DFT results

a-HfO2 (initially 6.7 OH/nm²) with 0.8 OH/nm² replaced by F, A = 1.20 nm² per surface cell
functional: r2SCAN+rVV10
remark: from a provisional projection; one patch of a glass that a learned potential made
avg. ICOHP (Hf–O back bonds, intact), before modification, surface Hf binding 1 added F: -4.06 eV
final-state average ICOHP of the unbroken back bonds to O of surface Hf atoms having 1 added F neighbours: -4.12 eV

rearranged configuration of a-SiO2 with free surface OH after HF adsorption at 2.8 molecules/nm², A = 1.45 nm² per surface cell
functional: r2SCAN+rVV10
remark: a rebuilt layer, which a real surface needn't reach; from a provisional projection; one patch of a glass that a learned potential made
avg. ICOHP (Si–O back bonds, intact), before modification, surface Si binding 1 added F: -8.78 eV
final-state average ICOHP of the unbroken back bonds to O of surface Si atoms having 1 added F neighbours: -9.13 eV

rearranged OH-bearing amorphous InGaZnO4 surface at an adsorbed HCl coverage of 5.2 nm⁻², A = 1.16 nm² per surface cell
functional: r2SCAN+rVV10
remark: a rebuilt layer, which a real surface needn't reach; from a provisional projection; one patch of a glass that a learned potential made
avg. ICOHP (Zn–O back bonds, intact), before modification, surface Zn binding 1 added Cl: -1.83 eV
final-state average ICOHP of the unbroken back bonds to O of surface Zn atoms having 1 added Cl neighbours: -1.69 eV

OH-terminated a-Al2O3 (rearranged) after substitution of Cl for 5.4 OH per nm², A = 1.11 nm² per surface cell
functional: r2SCAN+rVV10
remark: a rebuilt layer, which a real surface needn't reach; from a provisional projection; one patch of a glass that a learned potential made
avg. ICOHP (Al–O back bonds, intact), before modification, surface Al binding 1 added Cl: -5.48 eV
final-state average ICOHP of the unbroken back bonds to O of surface Al atoms having 1 added Cl neighbours: -5.41 eV